{"compound": "bare TiN(100)", "system": "bis(ethylcyclopentadienyl)ruthenium adsorbed on a full inhibitor layer of 3-hexyne (bound by hexyne → C6H9* + ½ H2; 2.8 per nm²), less one molecule per cell,, 1.78 nm² cell", "method": "transition-state theory on r²SCAN+rVV10", "remark": "not checked against measurements; its electronic state is in doubt; with estimated vibrations", "Arrhenius activation energy of molecular desorption at 250 °C [eV]": 0.94, "lg(A/s⁻¹) for desorption of the undissociated molecule, T = 250 °C": 18.2, "log10(k_des/s⁻¹) for molecular desorption at 150 °C": 7.0, "log10(k_des/s⁻¹) for molecular desorption at 250 °C": 9.2, "log10(k_des/s⁻¹) for molecular desorption at 350 °C": 10.6}
{"compound": "Si(110), with one H on each top Si atom", "system": "aniline adsorbed, 1.25 nm² cell", "method": "transition-state theory on optB88-vdW//r²SCAN+rVV10", "remark": "not checked against measurements", "Arrhenius activation energy of molecular desorption at 250 °C [eV]": 0.50, "log10(k_des/s⁻¹) for molecular desorption at 150 °C": 10.5, "log10(k_des/s⁻¹) for molecular desorption at 250 °C": 11.6, "log10(k_des/s⁻¹) for molecular desorption at 350 °C": 12.4, "log10(k_des/s⁻¹) for molecular desorption at 450 °C": 12.9}
{"compound": "amorphous TiO2 with 4.1 OH per nm²", "system": "H2 adsorbed on a full inhibitor layer of butanethiol (bound by BuSH + OH* → C4H9S* + H2O; 2.7 per nm²), 1.46 nm² cell", "method": "transition-state theory on HSE06-D3(BJ)//r²SCAN+rVV10", "remark": "r2SCAN+rVV10 missed its lab check on layers' densities and losses; one patch of a glass that a learned potential made", "Arrhenius activation energy of molecular desorption at 250 °C [eV]": 0.03, "log10(k_des/s⁻¹) for molecular desorption at 150 °C": 12.5, "log10(k_des/s⁻¹) for molecular desorption at 250 °C": 12.6, "log10(k_des/s⁻¹) for molecular desorption at 350 °C": 12.6, "log10(k_des/s⁻¹) for molecular desorption at 450 °C": 12.6}
{"compound": "dried a-SiO2 with strained, exposed Si sites and 1.4 free OH/nm²", "system": "Si2H6 adsorbed, 1.45 nm² cell", "method": "transition-state theory on rev-vdW-DF2//r²SCAN+rVV10", "remark": "not checked against measurements; a lower, reacted state exists; one patch of a glass that a learned potential made; the slab has a lower form", "Arrhenius activation energy of molecular desorption at 250 °C [eV]": 0.36, "log10(k_des/s⁻¹) for molecular desorption at 150 °C": 11.3, "log10(k_des/s⁻¹) for molecular desorption at 250 °C": 12.1, "log10(k_des/s⁻¹) for molecular desorption at 350 °C": 12.7, "log10(k_des/s⁻¹) for molecular desorption at 450 °C": 13.0}
{"compound": "bare W(110)", "system": "MoCl5 adsorbed on a full inhibitor layer of 1-hexyne (bound by BuCCH → C6H9* + ½ H2; 5.4 per nm²), 1.48 nm² cell", "method": "transition-state theory on rev-vdW-DF2//r²SCAN+rVV10", "remark": "not checked against measurements; the adsorbed precursor is ionized, so this holds only at about one per cell; with estimated vibrations", "Arrhenius activation energy of molecular desorption at 400 °C [eV]": 0.81, "log10(k_des/s⁻¹) for molecular desorption at 250 °C": 9.1, "log10(k_des/s⁻¹) for molecular desorption at 400 °C": 10.8, "log10(k_des/s⁻¹) for molecular desorption at 550 °C": 11.9}
{"compound": "bare Ru(0001)", "system": "(1-ethyl-1,4-cyclohexadiene)(ethylbenzene)ruthenium adsorbed on a full inhibitor layer of ethanol (bound by EtOH → C2H5O* + ½ H2; 5.7 per nm²), 1.57 nm² cell", "method": "transition-state theory on optB88-vdW//r²SCAN+rVV10", "remark": "not checked against measurements; with estimated vibrations", "Arrhenius activation energy of molecular desorption at 250 °C [eV]": 0.86, "log10(k_des/s⁻¹) for molecular desorption at 150 °C": 8.8, "log10(k_des/s⁻¹) for molecular desorption at 250 °C": 10.8, "log10(k_des/s⁻¹) for molecular desorption at 350 °C": 12.1}
{"compound": "bare Mo(110) slab", "system": "C6H6 adsorbed, 1.12 nm² cell", "method": "transition-state theory on r²SCAN+rVV10", "Arrhenius activation energy of molecular desorption at 250 °C [eV]": 2.82, "lg(A/s⁻¹) for desorption of the undissociated molecule, T = 250 °C": 17.2, "log10(k_des/s⁻¹) for molecular desorption at 150 °C": -16.5, "log10(k_des/s⁻¹) for molecular desorption at 250 °C": -10.0, "log10(k_des/s⁻¹) for molecular desorption at 350 °C": -5.7, "log10(k_des/s⁻¹) for molecular desorption at 450 °C": -2.6}
{"compound": "amorphous Ta2O5 with 4.7 OH per nm²", "system": "tetrakis(dimethylamido)hafnium adsorbed on a full inhibitor layer of butylphosphonic acid (bound by BuPO3H2 + OH* → PC4H10O3* + H2O; 4.7 per nm²), less one molecule per cell,, 1.27 nm² cell", "method": "transition-state theory on optB88-vdW//r²SCAN+rVV10", "remark": "not checked against measurements; one patch of a glass that a learned potential made; the reference layer relaxed to a lower form; the slab has a lower form; with estimated vibrations", "Arrhenius activation energy of molecular desorption at 250 °C [eV]": 1.08, "log10(k_des/s⁻¹) for molecular desorption at 150 °C": 6.2, "log10(k_des/s⁻¹) for molecular desorption at 250 °C": 8.7, "log10(k_des/s⁻¹) for molecular desorption at 350 °C": 10.3}
{"compound": "a-Si3N4 slab terminated by NH2 (4.3 nm⁻²) and NH (4.3 nm⁻²)", "system": "octylphosphonic acid adsorbed, 2.33 nm² cell", "method": "transition-state theory on optB88-vdW//r²SCAN+rVV10", "remark": "not checked against measurements; one patch of a glass that a learned potential made; the slab has a lower form", "Arrhenius activation energy of molecular desorption at 250 °C [eV]": 2.02, "log10(k_des/s⁻¹) for molecular desorption at 150 °C": -2.0, "log10(k_des/s⁻¹) for molecular desorption at 250 °C": 2.6, "log10(k_des/s⁻¹) for molecular desorption at 350 °C": 5.7, "log10(k_des/s⁻¹) for molecular desorption at 450 °C": 7.9}
{"compound": "amorphous HfO2 with 6.7 OH/nm²", "system": "butanal adsorbed, 1.19 nm² cell", "method": "transition-state theory on rev-vdW-DF2//r²SCAN+rVV10", "remark": "not checked against measurements; one patch of a glass that a learned potential made", "Arrhenius activation energy of molecular desorption at 250 °C [eV]": 0.90, "log10(k_des/s⁻¹) for molecular desorption at 150 °C": 7.0, "log10(k_des/s⁻¹) for molecular desorption at 250 °C": 9.1, "log10(k_des/s⁻¹) for molecular desorption at 350 °C": 10.5, "log10(k_des/s⁻¹) for molecular desorption at 450 °C": 11.5}
{"compound": "amorphous Al2O3 with 7.2 OH/nm²", "system": "MoCl5 adsorbed on a full inhibitor layer of iodoethane (bound by EtI + H* → C2H5* + HI; 4.5 per nm²), 1.11 nm² cell", "method": "transition-state theory on r²SCAN+rVV10", "remark": "not checked against measurements; one patch of a glass that a learned potential made; the slab has a lower form; with estimated vibrations", "Arrhenius activation energy of molecular desorption at 400 °C [eV]": 1.20, "lg(A/s⁻¹) for desorption of the undissociated molecule, T = 400 °C": 19.4, "log10(k_des/s⁻¹) for molecular desorption at 250 °C": 7.9, "log10(k_des/s⁻¹) for molecular desorption at 400 °C": 10.5, "log10(k_des/s⁻¹) for molecular desorption at 550 °C": 12.1}
{"compound": "Cu2O(100) with 5.6×10¹⁴ cm⁻² bridging OH (copper native oxide model)", "system": "tricarbonyl(1,3-cyclohexadiene)ruthenium adsorbed, 1.43 nm² cell", "method": "transition-state theory on optB88-vdW//r²SCAN+rVV10", "remark": "not checked against measurements", "Arrhenius activation energy of molecular desorption at 250 °C [eV]": 0.70, "log10(k_des/s⁻¹) for molecular desorption at 150 °C": 9.4, "log10(k_des/s⁻¹) for molecular desorption at 250 °C": 11.0, "log10(k_des/s⁻¹) for molecular desorption at 350 °C": 12.0, "log10(k_des/s⁻¹) for molecular desorption at 450 °C": 12.8}
{"compound": "hydroxylated m-ZrO2(-111) slab carrying 4.5 bridging OH per nm²", "system": "H2O adsorbed on a full inhibitor layer of aniline (bound by aniline + OH* → C6H6N* + H2O; 2.3 per nm²), 1.33 nm² cell", "method": "transition-state theory on HSE06-D3(BJ)//r²SCAN+rVV10", "remark": "r2SCAN+rVV10 missed its lab check on layers' densities and losses", "Arrhenius activation energy of molecular desorption at 250 °C [eV]": 0.77, "log10(k_des/s⁻¹) for molecular desorption at 150 °C": 7.1, "log10(k_des/s⁻¹) for molecular desorption at 250 °C": 8.8, "log10(k_des/s⁻¹) for molecular desorption at 350 °C": 10.0, "log10(k_des/s⁻¹) for molecular desorption at 450 °C": 10.8}
{"compound": "amorphous MoO3 with 4.1 OH per nm² (a model of molybdenum's native oxide)", "system": "butanal adsorbed, 1.46 nm² cell", "method": "transition-state theory on optB88-vdW//r²SCAN+rVV10", "remark": "not checked against measurements; one patch of a glass that a learned potential made", "Arrhenius activation energy of molecular desorption at 250 °C [eV]": 1.03, "log10(k_des/s⁻¹) for molecular desorption at 150 °C": 5.2, "log10(k_des/s⁻¹) for molecular desorption at 250 °C": 7.6, "log10(k_des/s⁻¹) for molecular desorption at 350 °C": 9.2, "log10(k_des/s⁻¹) for molecular desorption at 450 °C": 10.3}